Simulation summary

elemental silicon-I, Ge_{i}, minimum-energy configuration at every charge state / DD-r²SCAN / diagonal component of the isotropic elastic dipole tensor, P_11 = P_22 = P_33 (charge state +2, E_F at VBM, positive for lattice expansion): 9.9 eV